Relaxed structures from a DFT study of these cases:
- an O vacancy with added S near the interface of amorphous Al2O3 on amorphous InGaZnO4
- an O vacancy near the interface of amorphous Al2O3 on amorphous InGaZnO4

They can include metastable forms and reference structures, such as a clean host or a free molecule. Learned potentials proposed many of the starting structures, and made any amorphous part.

A periodic cell (Al52Ga20In20O157SZn20, charge +5, net moment 1 μB), relaxed in r2SCAN:
270
Lattice="11 0 0 0 11 0 0 0 25.6374" pbc="T T T"
Ga 8.245 3.718 0.047
O 7.552 9.44 0.225
O 0.296 9.973 0.196
In 2.579 3.969 0.45
O 5.696 7.139 0.601
Zn 3.496 0.614 0.717
Zn 6.86 0.141 0.812
In 9.415 9.17 1.033
O 5.785 3.228 1.128
O 8.995 5.235 1.139
Ga 5.684 5.277 1.056
In 3.604 7.52 1.093
O 1.444 7.794 1.177
In 0.027 6.216 1.27
O 3.835 5.377 1.368
Zn 0.036 2.988 1.556
O 9.07 3.042 1.584
O 0.24 1.063 1.653
O 3.002 2.256 1.717
O 3.286 9.955 1.704
Zn 1.424 9.725 1.805
O 0.873 4.529 2.286
O 5.724 0.337 2.443
O 8.65 10.737 2.355
O 9.604 7.57 2.527
Ga 5.659 2.183 2.555
O 6.405 5.598 2.836
Ga 10.241 0.395 3.012
Zn 8.409 5.914 2.991
O 4.302 7.788 3.082
O 0.279 9.826 3.424
Ga 2.776 2.15 3.518
Zn 8.727 3.004 3.475
In 4.2 9.993 3.564
O 1.015 6.814 3.725
O 7.062 2.216 3.764
O 4.538 2.821 3.904
Zn 4.927 4.828 3.905
Ga 1.347 4.983 4.021
Ga 10.672 8.059 3.96
In 7.288 0.015 4.111
Zn 2.851 7.229 4.249
In 6.014 7.439 4.273
O 9.992 1.604 4.372
O 9.382 4.567 4.354
O 2.874 0.559 4.454
O 1.597 3.116 4.504
O 3.18 5.308 4.604
O 5.936 9.504 4.591
O 7.934 6.997 4.914
Zn 1.445 10.223 4.96
O 2.892 8.968 5.071
O 8.759 10.139 5.332
Ga 5.777 2.592 5.442
Zn 10.831 3.279 5.442
O 6.155 4.418 5.504
O 10.64 8.254 5.76
O 6.681 1.082 5.927
O 0.823 5.013 5.981
In 8.213 5.143 5.968
O 5.028 6.969 6.097
In 9.733 0.651 6.33
In 2.76 4.142 6.405
In 8.639 8.365 6.519
Zn 2.832 1.03 6.564
O 4.24 2.487 6.578
O 0.734 10.873 6.646
Zn 0.266 6.665 6.74
In 3.862 8.464 6.864
O 9.826 2.681 7.014
O 1.74 2.545 7.34
Zn 5.593 5.485 7.277
O 4.106 10.603 7.281
O 9.351 6.433 7.358
O 1.761 7.839 7.496
In 6.332 10.954 7.589
O 7.01 8.96 7.691
O 7.423 4.463 7.791
Ga 0.788 9.411 7.776
O 8.457 0.498 8.032
O 3.969 4.624 8.095
In 8.097 2.598 8.461
Ga 4.405 2.753 8.506
O 6.084 1.923 8.632
O 10.095 9.147 8.551
In 0.293 3.071 8.661
Zn 8.523 5.57 8.977
O 4.127 8.484 8.996
O 5.901 6.255 9.133
O 1.911 9.922 9.242
Ga 3.828 10.423 9.162
O 3.38 1.337 9.457
Zn 2.303 7.773 9.466
In 6.249 8.276 9.503
O 9.504 3.844 9.592
O 10.794 1.309 9.847
O 5.675 10.438 9.769
In 9.289 10.818 9.825
Ga 10.012 7.903 10.005
Zn 1.522 0.528 10.146
Ga 4.654 5.32 10.092
O 0.582 7.013 10.056
O 8.292 7.172 10.095
O 4.568 3.488 10.321
O 1.463 3.723 10.355
Zn 6.141 1.294 10.514
O 8.093 1.45 10.555
O 3.172 6.414 10.694
Ga 3.007 2.729 11.052
O 9.827 9.329 11.234
In 9.696 2.515 11.364
In 1.307 5.542 11.388
O 2.095 1.273 11.799
O 5.461 5.954 11.819
Zn 7.375 6.569 11.762
O 10.146 5.785 11.919
Ga 4.246 7.538 11.885
O 5.899 8.511 11.938
O 3.325 9.267 11.866
O 5.198 1.186 12.174
O 7.996 4.67 12.343
Zn 4.97 10.301 12.295
O 3.112 3.851 12.565
O 10.106 1.032 12.801
S 9.596 4.623 12.754
Ga 9.815 8.75 12.987
Ga 0.916 0.988 13.146
O 8.227 7.715 13.17
O 0.592 7.961 13.237
Zn 4.366 5.188 13.309
Ga 2.245 8.963 13.341
O 3.421 7.125 13.481
O 1.127 5.172 13.57
Ga 5.833 1.947 13.667
O 5.584 3.772 13.829
Ga 6.659 8.466 13.783
Al 2.073 3.702 13.909
Al 7.278 4.092 13.9
O 7.714 2.363 13.952
O 1.388 10.498 14.008
O 6.214 10.222 14.057
O 0.998 2.433 14.248
Al 0.668 6.638 14.459
O 9.529 9.805 14.463
In 9.126 0.917 14.71
O 7.368 5.478 14.958
O 3.091 9.104 15.061
O 5.774 7.575 15.243
O 5.206 1.419 15.348
O 10.172 7.023 15.303
Al 3.628 7.422 15.361
O 4.105 5.652 15.454
O 2.936 3.449 15.562
O 1.9 6.687 15.682
Al 6.085 10.897 15.692
Al 1.929 10.282 15.759
Al 5.788 5.705 15.921
Al 8.629 6.369 15.917
Al 9.893 8.787 15.869
Al 1.105 2.394 16.108
O 7.752 0.228 16.202
O 10.313 1.94 16.163
Al 2.371 5.064 16.239
O 2.086 0.948 16.285
O 8.276 8.119 16.318
Al 4.509 2.752 16.361
O 0.412 9.506 16.43
O 0.621 4.166 16.455
O 5.729 4.032 16.724
O 5.5 9.674 16.794
Al 9.792 3.459 16.947
Al 6.6 8.207 16.936
O 8.875 4.983 16.977
O 8.047 2.694 17.3
O 3.909 7.596 17.299
O 6.68 6.342 17.373
Al 7.264 4.218 17.621
O 2.675 10.076 17.615
Al 7.877 1.032 17.797
O 4.165 1.932 17.87
Al 4.164 9.24 17.865
O 2.577 5.141 17.951
O 1.393 2.441 18.118
Al 2.542 0.96 18.158
Al 0.91 9.464 18.17
Al 2.773 6.819 18.436
O 6.42 0.459 18.626
Al 1.124 4.233 18.615
O 1.367 7.822 18.596
O 10.186 3.363 18.702
O 6.833 8.476 18.699
O 10.204 8.976 18.724
O 9.332 0.699 18.756
O 0.86 0.114 18.918
O 0.041 5.609 18.932
Al 10.858 1.698 18.957
Al 7.223 6.751 19.152
O 7.499 4.633 19.326
Al 5.041 1.427 19.421
O 8.936 6.715 19.414
Al 10.691 7.318 19.351
Al 9.419 4.942 19.463
O 4.567 9.246 19.624
Al 9.465 10.202 19.729
O 3.358 0.731 19.837
Al 6.376 9.896 19.817
O 3.5 6.681 20.012
O 1.878 4.179 20.331
O 5.965 6.314 20.316
O 5.922 2.732 20.387
O 0.452 1.821 20.63
O 7.967 10.173 20.564
Al 0.97 0.084 20.833
Al 6.109 4.554 20.756
Al 4.874 7.677 20.794
O 5.556 0.266 20.904
O 2.037 9.655 20.852
Al 3.748 10.316 21.004
Al 2.964 5.394 21.079
O 0.129 7.346 21.061
O 9.739 4.64 21.172
O 10.411 10.322 21.164
O 6.244 8.688 21.448
Al 1.355 2.977 21.532
O 4.389 4.486 21.627
Al 6.497 1.605 21.726
Al 1.671 8.095 21.814
Al 0.157 5.716 21.955
O 3.663 8.322 22.003
O 8.179 2.14 22.215
O 1.945 6.272 22.201
Al 7.615 9.504 22.164
O 7.143 4.728 22.27
O 2.742 2.339 22.45
Al 8.714 3.871 22.377
O 1.028 0.314 22.638
O 0.645 4.023 22.694
O 3.878 10.871 22.813
Al 4.144 3.288 22.903
Al 10.607 10.143 22.939
O 9.073 8.986 23.032
O 7.063 0.008 23.125
O 5.589 2.271 23.123
Al 2.49 0.807 23.348
O 0.755 8.749 23.314
O 10.188 5.971 23.402
O 5.062 6.451 23.475
Al 6.587 5.723 23.644
Al 4.165 7.906 23.63
Al 8.383 1.227 23.772
Al 5.349 10.791 23.8
Al 9.379 7.415 23.857
O 9.246 3.683 24.096
O 9.912 0.432 24.169
O 7.648 7.069 24.19
O 5.412 9.08 24.237
Al 0 4.208 24.297
O 4.051 3.432 24.662
O 2.876 8.073 24.795
O 2.122 0.692 25.02
Al 5.677 2.584 25.023
O 6.654 4.591 25.05
Al 1.079 8.398 25.051
O 7.495 1.921 25.171
Al 6.6 8.153 25.168
O 5.194 0.765 25.296
O 0.432 2.702 25.27
O 1.044 5.221 25.326
Al 0.366 0.849 25.421
O 10.262 7.695 25.378

A periodic cell (Al52Ga20In20O157SZn20, charge +6), relaxed in r2SCAN:
270
Lattice="11 0 0 0 11 0 0 0 25.6374" pbc="T T T"
Ga 8.277 3.73 0.247
O 7.53 9.466 0.243
O 0.251 9.909 0.217
In 2.574 3.934 0.514
O 5.631 7.154 0.62
Zn 3.556 0.512 0.711
Zn 6.97 0.25 0.768
In 9.379 9.095 1.025
Ga 5.672 5.273 1.06
O 8.972 5.264 1.14
In 3.533 7.49 1.136
O 5.818 3.241 1.153
In 10.943 6.137 1.193
O 1.366 7.724 1.183
O 3.825 5.351 1.424
O 9.112 2.713 1.582
Zn 0.022 2.895 1.649
O 0.396 0.965 1.732
O 3.124 2.177 1.723
O 3.263 9.862 1.712
Zn 1.394 9.666 1.832
O 0.932 4.478 2.216
O 8.659 10.701 2.341
O 5.713 0.297 2.402
Ga 5.558 2.138 2.527
O 9.596 7.549 2.519
O 6.38 5.607 2.838
Zn 8.395 5.883 2.938
Ga 10.243 0.348 2.999
O 4.267 7.737 3.122
Zn 8.678 2.939 3.413
Ga 2.754 2.075 3.504
O 0.266 9.768 3.454
In 4.19 9.94 3.567
O 6.992 2.192 3.745
O 0.993 6.745 3.762
O 4.493 2.792 3.918
Zn 4.888 4.792 3.858
Ga 1.345 4.919 3.99
Ga 10.657 8.008 3.96
In 7.276 10.987 4.072
O 9.37 4.484 4.317
Zn 2.82 7.175 4.283
In 6.005 7.404 4.276
O 9.958 1.536 4.369
O 1.545 3.053 4.436
O 2.872 0.499 4.465
O 3.16 5.253 4.619
O 5.925 9.477 4.594
O 7.931 6.951 4.89
Zn 1.427 10.183 4.976
O 2.859 8.911 5.104
O 8.721 10.063 5.309
Ga 5.788 2.56 5.397
Zn 10.79 3.217 5.389
O 6.139 4.4 5.463
O 10.628 8.186 5.773
O 6.72 1.069 5.926
In 8.204 5.09 5.915
O 0.808 4.925 5.983
O 5.028 6.938 6.109
In 9.717 0.571 6.293
In 2.749 4.08 6.409
Zn 2.874 0.98 6.542
In 8.619 8.295 6.495
O 4.265 2.453 6.572
Zn 0.231 6.576 6.715
O 0.694 10.788 6.664
In 3.815 8.388 6.883
O 9.829 2.607 6.989
Zn 5.598 5.43 7.234
O 1.746 2.448 7.286
O 9.313 6.355 7.342
O 4.102 10.538 7.282
In 6.316 10.893 7.542
O 1.71 7.731 7.565
O 7.39 4.394 7.731
O 7.026 8.916 7.704
Ga 0.766 9.331 7.78
O 8.454 0.42 8.002
O 3.997 4.586 8.098
In 8.076 2.52 8.351
Ga 4.43 2.711 8.487
O 6.087 1.845 8.614
In 0.288 2.977 8.615
O 10.103 9.027 8.6
Zn 8.447 5.507 8.949
O 4.093 8.413 8.999
O 5.971 6.209 9.114
Ga 3.806 10.363 9.161
O 1.893 9.857 9.256
O 3.401 1.29 9.452
Zn 2.246 7.693 9.513
In 6.202 8.244 9.471
O 9.429 3.721 9.555
O 10.775 1.236 9.831
O 5.639 10.37 9.776
In 9.277 10.723 9.778
Zn 1.51 0.478 10.149
O 1.608 3.676 10.149
Ga 4.69 5.282 10.056
Ga 10.041 7.837 10.083
O 8.373 7.037 10.167
O 4.63 3.447 10.321
O 0.56 6.885 10.309
Zn 6.1 1.23 10.49
O 8.037 1.271 10.574
O 3.224 6.383 10.678
Ga 3.047 2.673 10.987
In 9.578 2.416 11.278
O 9.845 9.31 11.256
In 1.47 5.344 11.406
O 2.091 1.283 11.775
O 5.483 5.941 11.797
Zn 7.317 6.653 11.767
Ga 4.253 7.535 11.879
O 3.337 9.263 11.858
O 5.919 8.494 11.966
O 10.532 4.178 12.056
O 5.162 1.197 12.166
Zn 4.982 10.3 12.302
O 8.198 4.791 12.436
O 3.014 3.938 12.487
O 10.11 1.125 12.815
S 9.686 5.067 12.991
Ga 9.826 8.82 13.024
Ga 0.924 1.061 13.138
O 8.255 7.744 13.191
Zn 4.367 5.221 13.307
O 0.579 8.028 13.316
Ga 2.241 9.015 13.328
O 3.462 7.125 13.488
Ga 5.844 1.985 13.624
O 1.172 5.305 13.661
O 5.623 3.825 13.754
Ga 6.687 8.504 13.81
O 7.728 2.398 13.894
Al 2.065 3.781 13.924
Al 7.322 4.126 13.907
O 1.406 10.564 13.991
O 6.229 10.258 14.054
O 1.022 2.491 14.25
O 9.529 9.869 14.491
Al 0.7 6.748 14.569
In 9.134 0.975 14.711
O 7.421 5.503 14.983
O 3.11 9.147 15.033
O 5.233 1.479 15.317
O 5.789 7.612 15.253
O 10.185 7.085 15.411
Al 3.671 7.474 15.366
O 2.975 3.507 15.537
O 4.133 5.697 15.472
Al 1.962 10.342 15.739
Al 6.1 10.953 15.684
O 1.951 6.77 15.766
Al 5.819 5.75 15.92
Al 9.894 8.865 15.915
Al 8.619 6.441 16.02
Al 1.129 2.436 16.103
O 7.764 0.291 16.194
O 10.336 1.986 16.152
Al 2.419 5.115 16.245
O 2.132 1.006 16.267
Al 4.537 2.799 16.343
O 8.264 8.209 16.333
O 0.657 4.213 16.45
O 0.444 9.573 16.414
O 5.763 4.076 16.703
O 5.509 9.736 16.791
Al 9.817 3.499 16.939
O 8.912 5.032 17.043
Al 6.591 8.266 16.953
O 8.076 2.743 17.296
O 3.958 7.65 17.316
O 6.737 6.392 17.357
Al 7.277 4.254 17.633
O 2.703 10.134 17.6
Al 7.901 1.079 17.795
O 4.209 1.995 17.857
Al 4.185 9.299 17.878
O 2.607 5.175 17.963
Al 2.585 1.024 18.14
O 1.419 2.475 18.105
Al 0.939 9.523 18.147
Al 2.788 6.866 18.42
O 6.443 0.518 18.615
Al 1.141 4.264 18.604
O 1.393 7.889 18.604
O 9.358 0.737 18.746
O 10.234 3.405 18.68
O 6.804 8.51 18.716
O 10.213 9.024 18.675
O 0.888 0.147 18.922
O 0.072 5.669 18.899
Al 10.885 1.731 18.955
Al 7.224 6.787 19.173
O 7.499 4.712 19.326
Al 10.707 7.373 19.308
Al 5.092 1.522 19.429
Al 9.43 4.987 19.391
O 8.957 6.773 19.384
O 4.558 9.316 19.644
Al 9.479 10.236 19.717
O 3.372 0.847 19.82
Al 6.379 9.959 19.823
O 3.486 6.722 20.012
O 1.866 4.202 20.339
O 5.96 6.371 20.344
O 5.958 2.803 20.426
O 7.981 10.2 20.548
O 0.463 1.838 20.629
Al 0.989 0.103 20.832
Al 6.133 4.607 20.807
Al 4.856 7.74 20.804
O 5.566 0.353 20.871
O 2.116 9.714 20.878
O 0.144 7.385 21.04
Al 3.798 10.485 20.961
O 9.787 4.645 21.065
Al 2.95 5.426 21.065
O 10.444 10.307 21.149
Al 1.343 2.997 21.543
O 6.209 8.771 21.468
O 4.373 4.553 21.665
Al 6.568 1.649 21.81
Al 1.706 8.151 21.833
Al 0.068 5.712 21.94
O 3.621 8.199 22.067
O 8.23 2.317 22.25
O 1.842 6.261 22.168
Al 7.592 9.609 22.177
O 7.168 4.843 22.306
O 2.718 2.39 22.511
Al 8.813 4.124 22.453
O 1.033 0.345 22.63
O 0.545 4.006 22.705
O 3.901 10.907 22.776
Al 4.136 3.344 22.947
Al 10.593 10.184 22.946
O 7.009 0.107 23.046
O 9.049 9.047 23.033
O 5.602 2.377 23.14
O 9.793 5.911 23.177
O 0.749 8.774 23.301
Al 2.503 0.806 23.358
O 5.007 6.41 23.624
Al 6.578 5.749 23.717
Al 4.139 7.899 23.7
Al 9.265 7.437 23.811
Al 5.367 10.82 23.788
Al 8.635 1.625 23.858
O 9.98 0.509 24.2
O 9.316 3.501 24.197
O 7.563 7.148 24.221
O 5.359 9.109 24.262
Al 0.094 3.941 24.371
O 4.05 3.469 24.708
O 2.822 8.038 24.826
O 2.164 0.53 25.02
Al 5.699 2.617 25.03
Al 1.033 8.363 25.048
O 6.703 4.604 25.093
O 7.495 1.947 25.207
Al 6.54 8.208 25.218
O 5.202 0.797 25.275
O 0.994 5.158 25.257
O 10.248 7.641 25.278
O 0.607 2.582 25.365
Al 0.44 0.747 25.491

A periodic cell (Al52Ga20In20O157SZn20, charge +6), relaxed in r2SCAN:
270
Lattice="11 0 0 0 11 0 0 0 25.6374" pbc="T T T"
O 0.239 9.905 0.233
Ga 8.286 3.634 0.252
O 5.476 7.084 0.315
O 7.483 9.418 0.325
In 2.561 3.913 0.49
Zn 6.868 0.226 0.667
Zn 3.538 0.479 0.668
O 8.957 5.228 1
Ga 5.686 5.275 0.955
In 9.379 9.071 0.998
O 5.913 3.256 1.149
In 10.918 6.117 1.131
In 3.51 7.463 1.126
O 1.366 7.7 1.155
O 3.851 5.293 1.487
O 9.072 2.593 1.613
O 0.457 1.001 1.744
O 3.241 2.169 1.726
Zn 10.952 2.937 1.657
O 3.237 9.851 1.689
Zn 1.375 9.637 1.833
O 0.922 4.505 2.215
O 5.679 0.291 2.333
O 8.723 10.609 2.393
Ga 5.441 2.136 2.471
O 9.604 7.503 2.482
O 6.402 5.742 2.698
Zn 8.378 5.841 2.766
Ga 10.274 0.394 2.965
O 4.291 7.772 3.092
Zn 8.579 2.915 3.413
Ga 2.74 2.135 3.495
O 0.26 9.786 3.452
In 4.163 9.995 3.529
Zn 4.82 4.895 3.652
O 6.895 2.091 3.753
O 1.022 6.816 3.79
O 4.474 2.888 3.89
Ga 10.637 8.015 3.93
In 7.294 10.972 3.925
Ga 1.366 4.989 3.973
O 9.29 4.51 4.249
In 6.02 7.479 4.243
Zn 2.851 7.241 4.324
O 9.93 1.538 4.358
O 1.536 3.112 4.429
O 2.874 0.572 4.472
O 3.164 5.316 4.614
O 5.884 9.603 4.616
O 7.935 7.153 4.89
Zn 1.413 10.244 4.965
O 2.882 9.008 5.073
Ga 5.825 2.764 5.339
Zn 10.743 3.324 5.288
O 6.128 4.597 5.279
O 8.382 10.28 5.602
O 10.561 8.305 5.729
In 8.166 5.272 5.812
O 0.8 5 5.97
O 5.037 7.07 6.077
O 7.047 1.686 6.232
In 9.735 0.662 6.318
In 2.759 4.151 6.406
Zn 2.951 1.085 6.514
O 4.348 2.539 6.559
In 8.608 8.384 6.568
O 0.678 10.855 6.646
Zn 0.243 6.685 6.677
In 3.864 8.542 6.847
O 9.903 2.71 6.932
Zn 5.547 5.566 7.186
O 4.293 10.678 7.246
In 6.514 0.009 7.344
O 1.797 2.519 7.315
O 9.311 6.446 7.317
O 1.742 7.841 7.481
O 7.3 4.597 7.613
O 7.045 9.052 7.814
Ga 0.784 9.405 7.777
In 7.971 2.676 7.966
O 8.543 0.578 8.139
O 4.026 4.647 8.084
Ga 4.511 2.76 8.493
In 0.274 3.074 8.576
O 10.12 9.105 8.603
O 6.156 1.868 8.766
Zn 8.322 5.663 8.898
O 4.118 8.519 8.935
Ga 3.879 10.496 9.11
O 5.974 6.306 9.15
O 1.96 10.001 9.168
O 3.397 1.397 9.368
O 9.291 3.806 9.386
Zn 2.341 7.802 9.469
In 6.2 8.336 9.553
In 9.328 10.742 9.846
O 10.759 1.362 9.911
Zn 1.52 0.627 10.009
O 5.543 10.383 10.028
Ga 4.704 5.339 10.052
O 0.668 7.036 10.131
Ga 10.066 7.863 10.073
O 1.5 3.75 10.229
O 8.334 7.172 10.155
O 4.622 3.519 10.316
Zn 6.25 1.206 10.577
O 3.24 6.408 10.675
In 9.34 2.586 11.031
Ga 3.037 2.798 10.957
O 8.134 0.968 11.1
O 9.94 9.311 11.297
In 1.393 5.506 11.391
O 2.264 1.244 11.677
O 10.165 5.626 11.753
Zn 7.362 6.594 11.798
O 5.497 5.893 11.854
Ga 4.266 7.462 11.948
O 3.288 9.166 11.887
O 5.902 8.45 12.024
Zn 4.946 10.254 12.077
O 5.183 1.143 12.202
O 8.133 4.59 12.435
O 3.012 3.883 12.541
O 10.196 3.39 12.727
S 9.673 4.818 12.908
Ga 9.827 8.744 13.036
O 8.248 7.721 13.217
Ga 1.667 0.931 13.28
Zn 4.419 5.065 13.317
O 0.545 7.912 13.349
Ga 2.257 8.797 13.377
O 3.386 7.05 13.509
O 1.077 5.212 13.59
Ga 5.881 1.78 13.711
O 5.626 3.63 13.784
Ga 6.666 8.494 13.841
Al 2 3.755 13.936
Al 7.298 3.986 13.945
O 7.767 2.244 14.024
O 1.369 10.391 14.009
O 6.305 10.258 14.135
O 1.095 2.316 14.209
O 9.577 9.887 14.483
Al 0.632 6.611 14.591
In 9.039 0.872 14.987
O 7.365 5.416 14.954
O 3.089 9.032 15.089
O 5.749 7.54 15.251
O 5.222 1.379 15.414
O 10.139 7.016 15.426
Al 3.657 7.361 15.408
O 4.128 5.582 15.459
O 2.937 3.404 15.581
O 1.926 6.641 15.74
Al 1.948 10.188 15.832
Al 6.067 10.852 15.783
Al 5.808 5.661 15.934
Al 9.873 8.792 15.915
Al 8.553 6.37 16.008
Al 1.198 2.352 16.125
O 10.396 1.902 16.154
O 2.145 0.882 16.253
O 0.637 4.13 16.307
Al 2.389 5.023 16.296
O 8.224 8.169 16.278
O 7.726 0.099 16.368
Al 4.517 2.706 16.419
O 0.413 9.463 16.469
O 5.753 3.988 16.743
O 5.443 9.618 16.813
Al 9.881 3.456 16.901
O 8.887 4.915 16.956
Al 6.57 8.199 16.955
O 8.093 2.599 17.239
O 6.77 6.33 17.326
O 3.942 7.517 17.36
Al 7.308 4.109 17.613
O 2.668 10.016 17.633
Al 7.837 0.998 17.909
O 4.153 1.9 17.928
Al 4.156 9.179 17.927
O 2.593 5.085 18.012
O 1.421 2.427 18.08
Al 2.557 0.916 18.201
Al 0.94 9.407 18.229
Al 2.841 6.759 18.556
O 1.411 7.757 18.639
O 6.364 0.439 18.657
O 10.222 3.323 18.651
Al 1.165 4.183 18.724
O 6.811 8.441 18.708
O 10.228 8.93 18.743
O 9.331 0.66 18.778
O 0.861 0.103 18.883
Al 10.851 1.658 18.933
O 0.061 5.558 18.891
Al 7.225 6.738 19.149
O 7.533 4.545 19.299
O 8.947 6.665 19.34
Al 10.706 7.258 19.342
Al 9.424 4.892 19.407
Al 5.019 1.374 19.517
O 4.546 9.302 19.629
Al 9.449 10.149 19.735
O 3.309 0.705 19.905
Al 6.312 9.831 19.868
O 3.54 6.619 20.156
O 6.018 6.232 20.321
O 5.944 2.699 20.416
O 1.871 4.133 20.41
O 7.943 10.128 20.537
O 0.449 1.803 20.595
Al 0.956 0.065 20.811
Al 6.171 4.482 20.761
O 1.947 9.591 20.779
O 5.584 0.26 20.957
Al 3.686 10.19 21.015
O 9.796 4.583 21.082
O 0.09 7.295 21.067
Al 2.946 5.338 21.185
Al 4.973 7.418 21.205
O 10.382 10.328 21.168
O 6.252 8.67 21.486
Al 1.302 2.919 21.579
O 4.395 4.435 21.686
Al 6.595 1.584 21.762
Al 1.625 8.067 21.805
Al 0.083 5.673 21.96
O 3.591 8.408 22.017
O 8.227 2.277 22.222
Al 7.609 9.563 22.179
O 7.17 4.772 22.277
O 1.872 6.228 22.259
O 2.682 2.34 22.54
Al 8.816 4.072 22.467
O 1.016 0.31 22.603
O 0.535 3.957 22.725
O 3.849 10.869 22.788
Al 4.135 3.223 22.926
Al 10.587 10.154 22.942
O 5.093 6.668 23.02
O 9.053 9.003 23.05
O 7.11 0.089 23.084
O 5.574 2.209 23.132
O 9.802 5.835 23.22
O 0.742 8.754 23.299
Al 2.467 0.758 23.351
Al 6.516 5.777 23.586
Al 4.129 8.051 23.651
Al 5.371 10.936 23.705
Al 8.579 1.516 23.81
Al 9.26 7.381 23.799
O 9.975 0.477 24.21
O 9.299 3.438 24.197
O 7.533 7.13 24.181
O 5.386 9.202 24.225
Al 0.055 3.943 24.376
O 4.062 3.475 24.683
O 2.837 8.029 24.805
O 2.127 0.531 25.018
Al 5.718 2.655 25.01
O 6.581 4.591 24.958
Al 1.035 8.355 25.027
O 7.475 1.925 25.177
O 1.013 5.148 25.238
Al 6.525 8.227 25.156
O 5.178 0.82 25.264
O 10.242 7.631 25.262
O 0.598 2.6 25.395
Al 0.416 0.757 25.501
